First-principles data

AlCaO$_4$Y (Cmcm) by DD-r2SCANH with spin-orbit coupling -> theoretical band gap 6.2 eV
GeNb$_2$Te$_4$ (P2$_1$/c) by HSE06 -> theoretical band gap 0.2 eV